Simulation summary

Q: What does HISS give for a sheet of ordered BiSbSe1.5Te1.5?
A: The theoretical largest energy gap near the Fermi level is 0.982 eV and the theoretical HOMO-LUMO energy gap ΔE_HL is 0.982 eV.

Q: What does r²SCAN+D3(BJ)-ATM give for Bi(Cd) (site 2 of 2) in ordered Cd0.4Zn0.6Se in R3m, No. 160 (1 of 6 replaced)?
A: The theoretical largest energy gap near the Fermi level is 1.409 eV and the theoretical HOMO-LUMO energy gap ΔE_HL is 0.000 eV.

Task: estimate the HSE06 result for Ti3Ni in P4/mmm, No. 123.
Answer: theoretical E_gap 0.0 eV

Q: What does r²SCAN+D3(BJ) give for HfTa2SnSe8 in P2/m, No. 10?
A: The V/N is 25 A^3/atom.

Q: What does HISS give for a sheet of ordered InSbSe1.5Te1.5 in P1, No. 1 (1-layer)?
A: The density of states N(E) averaged over approximately E_F ± 0.2 eV is 0.253 states/eV per atom.

Task: estimate the r2SCAN result for the Mg2YAs2(0001) surface in P-3m1, No. 164 (d_slab = 13.7 Å).
Answer: surface formation energy 0.7 J m-2

Q: What does r²SCAN+rVV10 give for the La2FeSnO6(11-20) surface in R-3, No. 148 (d_slab = 5.8 Å) (remark: not the ground state)?
A: The highest spin moment of any atom is 3.739 Bohr magnetons.

Task: estimate the HSE06 result for a neutral Cd-on-Zn antisite (site 2 of 2) in Mg3CdZn2S6 in Cm (36-atom cell).
Answer: theoretical largest energy gap near the Fermi level 3.324 eV and theoretical HOMO-LUMO energy gap ΔE_HL 3.324 eV

Q: What does SevenNet-0+D3(BJ) (machine-learned potential) give for neutral O(i) in CdSn3Zn2O6 in Cm, No. 8 (24-atom cell, μ_i = μ_i(pure element))?
A: The energy of formation is -1.3 eV.

Q: What does HSE06 give for the YbPb3(111) surface in Pm-3m, No. 221 (d_slab = 5.6 Å) (remark: doubtful)?
A: The density of states N(E) averaged over approximately E_F ± 0.2 eV is 0.477 states/eV per atom.

Task: estimate the r2SCAN result for neutral O(i) in Nb2Rh3Ni3 in Pmmm, No. 47 (32-atom cell, μ_i = μ_i(pure element)).
Answer: energy of formation 2.8 eV

Task: estimate the revM11 result for C8N4H24BrCl in P2_1, No. 4.
Answer: theoretical E_gap 10.7 eV

Q: What does r2SCAN give for a (10-10) film of V6Au (~10 Å slab cut parallel to {541} of the cubic parent structure, with Mn occupying the outermost V sites)?
A: The density of states N(E) averaged over approximately E_F ± 0.2 eV is 1.066 states/eV per atom.

Task: estimate the r²SCAN+rVV10 result for a neutral Fe vacancy in Zr4FeCo in I422 (24-atom cell, from the pure elements).
Answer: energy of formation 1.2 eV

Task: estimate the PBEsol result for Co(Fe) in FePO4 (ferric phosphate) in C222_1, No. 20 (1 of 4 replaced) (remark: not the ground state; doubtful).
Answer: theoretical largest energy gap near the Fermi level 0.475 eV

Q: What does PBEsol give for the ordered Rb0.8K0.2I(110) surface in I4/mmm, No. 139 (d_slab = 14.5 Å)?
A: The EA is 1.7 eV.

Q: What does HISS give for Rb2LiCrI6 in P-3m1, No. 164?
A: The magnetization M is 0.3 μB/atom.

Q: What does vdW-DF2 give for neutral Vac(Pt) in Pt3Ag5 in R-3m, No. 166 (Pt-rich case, periodic cell with 32 atoms) (remark: doubtful: it includes the strain energy of another functional's geometry)?
A: The energy of formation is 0.3 eV.

Task: estimate the rVV10 result for neutral Vac(Te) (site 3 of 3) in ordered Mg0.25Hg0.75Te in Pmn2_1, No. 31 (32-atom supercell).
Answer: theoretical largest energy gap near the Fermi level 0.438 eV and theoretical HOMO-LUMO energy gap ΔE_HL 0.438 eV

Q: What does PBEsol give for Ga(Ge) (site 5 of 8) in Sn3Ge8Si3 in Cm, No. 8 (1 of 16 replaced) (remark: doubtful: it relaxed to a cell whose proportions differ from the given one's by over 8%)?
A: The substitution energy E_sub is 0.0 eV.

Q: What does PBEsol give for In substituting for Ag in AgCuAu2Sn2 in C2/m (1 in 6)?
A: The substitution energy E_sub is 0.2 eV.

Q: What does PBEsol give for the In6GaSn2(100) surface in C2/m, No. 12 (d_slab = 12.4 Å) (remark: doubtful)?
A: The density of states N(E) averaged over approximately E_F ± 0.2 eV is 0.460 states/eV per atom.

Task: estimate the PET-OMAD-S (machine-learned potential) result for Hf(La) in LaNi4Si in Cmmm, No. 65 (1 of 6 replaced).
Answer: substitution energy E_sub -0.5 eV

Q: What does HSE06 give for Mg(Ge) in CuAl2-type iron digermanide (1 of 16 replaced)?
A: The density of states N(E) averaged over approximately E_F ± 0.4 eV is 0.225 states/eV per atom, the spin polarisation in the vicinity of the Fermi level is 17.89 %, the total spin magnetic moment of the cell is 15.87 Bohr magnetons and the highest spin moment of any atom is 2.487 Bohr magnetons.

Q: What does r2SCAN give for the ordered In0.5GaAl0.5O3(11-20) surface in R-3, No. 148 (d_slab = 7.8 Å)?
A: The EA is 4.8 eV.

Q: What does GAM give for the (110) surface of Hf3Mn2Ir in P4/mmm (8.9 Å film)?
A: The magnetization M is 0.5 μB/atom.

Task: estimate the PBEsol result for neutral Vac(Si) (site 1 of 2) in BaSr2Mn2Si4O14 in C2, No. 5 (46-atom supercell).
Answer: total spin magnetic moment of the cell 12 Bohr magnetons and highest spin moment of any atom 2.512 Bohr magnetons

Task: estimate the HISS result for a neutral Sn-on-Ge antisite (next to 1 Si and 3 Sn) in SnSi2Ge3 in P21 (24-atom cell).
Answer: density of states N(E) averaged over approximately E_F ± 0.4 eV 0.051 states/eV per atom

Q: What does HISS give for Cr(Cu) (4-fold site) in α-copper(II) orthovanadate (1 of 6 replaced)?
A: The theoretical HOMO-LUMO energy gap ΔE_HL is 3.115 eV, the total spin magnetic moment of the cell is 9 Bohr magnetons and the highest spin moment of any atom is 3.271 Bohr magnetons.

Q: What does HSE06 give for the (100) surface of Rb2AgBiCl6 (rubidium silver bismuth chloride) in I4/m, No. 87 (d_slab = 7.3 Å)?
A: The theoretical minimum vertical band gap is 4.064 eV.

Task: estimate the HSE12 result for Hf3ZrC3N in Cm.
Answer: density of states N(E) averaged over approximately E_F ± 0.4 eV 0.120 states/eV per atom

Task: estimate the GAM result for the (100) surface of MgNiSn2 in Cmmm (9.2 Å film).
Answer: work function φ 3.9 eV